Ni3Cu3Sn2 (R3m, no. 160), at 5 GPa by DFT (PBE) → DOS within ~0.2 eV of E_F 0.440 states/eV per atom